compound; case; method; remark; result
beta-Si3N4; Si-on-N antisite paired with a Ge dopant on a Si site (Si_N–Ge_Si), charge +2, spin 1/2, on the N site with 3 Si at a mean 1.74 Å, about Cs symmetry, nucleus: Si with 4 N at 1.73 to 1.74 Å, 4.81 Å from the atom with the most spin, mean of 2 alike; PBEsol on HSE06 geometries; the isotropic part lacks core polarization; "Fermi-contact hyperfine coupling a for silicon-29 -15.8 MHz; silicon-29 dipolar hyperfine coupling constant (A∥ − A_iso)/2 -1.31 MHz"
(CH3)3CNH2 on CH2CHCH2/Rh(111) at a precoverage of 3.0 CH2CHCH2/nm²; supercell area of 1.01 nm²; rev-vdW-DF2; the layer rearranges into a higher form than its reference, and a lower one may exist; "net atoms-in-molecules (AIM) charge of the adsorbate 0.13 e; work function shift upon adsorption -0.60 eV; ω_max of the adsorbate (harmonic) 3389 cm-1"
O substituting for N at the 180° domain wall on (11-20) in wurtzite GaN; armchair IDB, q = +1, 1 defect per 114 Å² of wall, rigid planar wall motion; HSE06 on r2SCAN+rVV10 geometries; "not checked against measurements; uncorrected for its images' field, which can attract the wall"; "activation energy for the domain wall to step through the defect (easier direction) 2.122 eV; barrier to the wall stepping through the defect in the less favorable direction 2.122 eV; highest overall energy barrier for domain-wall motion past the defect in the easier direction 2.429 eV; overall barrier to wall passage through the defect, higher-barrier direction 2.429 eV"
initially bare Cu(111), then modified (added O: 6.1 per nm²); recoil ejection of CuO from the surface, kick along the outward normal to the group CuO as a whole with ligands that it shared with its neighbours, which has 9 Cu-Cu and 2 O-Cu bonds to the surface and whose Cu lies 1.13 Å below the highest atom, 0.66 nm² cell at 0 K, one trajectory after a recoil of 7.654 eV; r2SCAN molecular dynamics; -; "CuO center-of-mass kinetic energy along the surface normal at 13.5 fs 6.49 eV; CuO center-of-mass kinetic energy along the surface normal at 26.33 fs 4.97 eV; CuO center-of-mass kinetic energy along the surface normal at 42.09 fs 3.33 eV; CuO center-of-mass kinetic energy along the surface normal at 61.57 fs 2.61 eV; CuO center-of-mass kinetic energy along the surface normal at 80.65 fs 3.35 eV; CuO center-of-mass kinetic energy along the surface normal at 98.5 fs 2.04 eV"
NHNH_ad → 2 NH_ad on Ir(100); -; harmonic transition-state theory on r2SCAN+rVV10//rev-vdW-DF2; the same calculation in rev-vdW-DF2 missed its lab check on barriers; "log10 of the forward rate coefficient in s⁻¹ at 200 °C 7.6; log10 of the forward rate coefficient in s⁻¹ at 300 °C 8.6; log10 of the forward rate coefficient in s⁻¹ at 400 °C 9.4; log10 of the reverse reaction rate per site in s⁻¹ at unit coverages and 300 °C 1.7; common logarithm of the reaction probability per molecule striking the surface from the gas at 300 °C 0.0"
H2 on F/Mo(321) at an F precoverage of 10.8 atoms/nm²; supercell area of 1.11 nm²; optB88-vdW//rev-vdW-DF2; a rough estimate, and no saddle; penetration energy of the molecule through the preadsorbed layer vs. gas phase 0.48 eV
reaction NiCp(NO)(g) + 2 SiH3N(CH3)2(g) → NiSi2(s) + 3/5 CpH(g) + C2H2(g) + 3 HCN(g) + CO(g) + 36/5 H2(g); -; optB88-vdW//rev-vdW-DF2; this method missed its lab check, putting depositions too far uphill; "ZPE-uncorrected reaction energy (electronic energies only) 6.54 eV; reaction free energy at 200 °C with each gas at 1 bar -1.02 eV; reaction free energy at 300 °C with each gas at 1 bar -2.31 eV; reaction free energy at 400 °C with each gas at 1 bar -3.62 eV"
zinc-blende AlSb; Cu dopant on an Al site (Cu_Al), μ_i = μ_i(pure element) for every species; HSE06; not checked against measurements; "formation energy (E_F = E_g/2) 1.26 eV; q minimizing the formation energy E_f(q) at E_F = E_g/2 above the VBM -2 e; E_f(q = -1, E_F = E_VBM) 2.37 eV; E_f(q = -2, E_F = E_VBM) 3.01 eV"
θ-CuAl2(001) (Al-terminated)/α-quartz SiO2(0001) (O-terminated) CSL interface with W in place of Cu; 1 solute per 1.08 nm², 3:5 surface unit cell match, twist angle 15°, SiO2 strain 3.5% and -0.4%; PBEsol; "not checked against measurements; an idealized interface, with no sites tried inside the SiO2; the partner has distorted"; E_seg at the most stable segregation site, relative to a substitutional site in bulk CuAl2 (negative if bound) -1.10 eV
bare h-La2O3(0001); "B atom (in B2H6; bonded to 4 H, and to La of the surface) of reacted B2H6 (rearranged), 0.83 nm⁻² coverage"; r2SCAN on r2SCAN+rVV10 geometries; "other products may be lower; a little less sure, as it converged slowly"; "Bader charge of B with the core hole (hole charge included) -0.05 e; extra electrons in the adsorbate's Bader volumes with the core hole relative to the ground state (overestimate of charge transfer) 0.18"
reaction 1/2 Co2(CO)8(g) + 4 N2O(g) → Co(s) + 4 CO2(g) + 4 N2(g); -; ωB97M-V with measured sublimation enthalpies; this method missed its lab check; reaction enthalpy at 298 K -14.94 eV
gas-phase dissociation IrCp(CO)(thf) → Ir(CO)(thf) + Cp; thf: tetrahydrofuran; B2GP-PLYP-D3(BJ)//ωB97X-D3(BJ); not checked against measurements; bond dissociation energy D_0 3.04 eV